First-principles data

Within DFT (r2SCAN), ScAgCaSe3 (Cmcm, No. 63) is found to have an electron mass (along a) of 0.47 m_e, an electron mass (along c) of 1.8 m_e and an electron mass (along b) of 1.9 m_e. Within r2SCAN+rVV10 shifted to the HSE06 gap, Na3PuSb2Se6 (C2/m) is found to have a refractive index at long wavelengths of 2.83, an electronic permittivity of 7.99, a refractive index at 589 nm of 3.13, a birefringence at long wavelengths of 0.268, a birefringence at 589 nm of 0.398 and an onset of direct absorption at 1 per μm of 2.32 eV. Within r2SCAN+rVV10 shifted to the HSE06 gap, C10H8Br2Cl2CuN2 (P2_1/c, No. 14) is found to have a refractive index at 589 nm (at 17° from a) of 1.66, a refractive index at 589 nm (along b) of 1.93 and a refractive index at 589 nm (at 18° from c) of 1.93. Ni2PrGe2 (I4/mmm, No. 139) was studied in DFT (r2SCAN), where its absorption of a small sphere in water (400 to 700 nm) equals 18 μm²/μm³ and its absorption of a small sphere in water (700 to 1350 nm) equals 10 μm²/μm³. Zr3Ni2IrAl3 (P-62m) was studied in DFT (r2SCAN), where its reflectance (450 nm) equals 53 %, its reflectance (550 nm) equals 58 %, its reflectance (633 nm) equals 59 % and its reflectance (650 nm) equals 59 %. Within DFT (r2SCAN), Ni2MgLa4 (Cc, No. 9) is found to have a mean Bader basin volume (La) of 28.5 Å³, a mean Bader basin volume (Mg) of 21.7 Å³ and a mean Bader basin volume (Ni) of 28.5 Å³. W2Cr (I4/mmm) was studied in DFT (r2SCAN), where its states at the Fermi level equals 0.47 per eV per atom. C8H10ClN3O2 (P-1) was studied in hybrid DFT (HSE06), where its computed band gap equals 3.95 eV. In3Zr2Hf (Cmmm, No. 65) was studied in DFT (r2SCAN), where its permittivity at 633 nm (ε1) equals 3.2 and its permittivity at 633 nm (ε2) equals 18. Within DFT (r2SCAN), Sn4OF6 (P2_12_12_1, No. 19) is found to have an elastic constant (C44) of 7.4 GPa, an elastic constant (C55) of 16.8 GPa and an elastic constant (C66) of 10.7 GPa. ZrScC (P2_1/c, No. 14) was studied in DFT (r2SCAN), where its permittivity at 633 nm (ε1) equals 0.95 and its permittivity at 633 nm (ε2) equals 9.2. Within r2SCAN+U, Hf2CrNaF11 (P-1, No. 2) is found to have an energy above hull of 5 meV/atom, a density of 4.93 g/cm³ and a formation energy with spin-orbit coupling of -3.689 eV/atom. As measured, FeSi (phase not stated) has a bulk modulus of 172 GPa (isothermal, K' fixed at 4.0, P-V-T X-ray diffraction). Within DFT (r2SCAN), FeSi (C2/m, No. 12) is found to have a bulk modulus of 184 GPa. Cu2HgSnTeSe3 (Cm) was studied in HSE06 + SOC, where its mean electron mass equals 0.06 electron masses. Within DFT (r2SCAN), PtCa6Ba2 (Fm-3m, No. 225) is found to have an electrons per atom (filled shells, Ba 5p) of 6.0, a band centre from the Fermi level (filled shells, Ba 5p) of -14.54 eV, an electrons per atom (filled shells, Pt 5d) of 9.5 and a band centre from the Fermi level (filled shells, Pt 5d) of -3.28 eV. ZnSr2Ge3 (Fmmm, No. 69) was studied in DFT (r2SCAN), where its plasma frequency equals 3.62 eV, its rms Fermi velocity equals 5.78 ×10⁵ m/s, its resistivity times mean free path equals 23.7 ×10⁻¹⁶ Ω m², its lowest plasma frequency equals 1.81 eV, its highest plasma frequency equals 4.57 eV and its resistivity times mean free path along best axis equals 15.8 ×10⁻¹⁶ Ω m².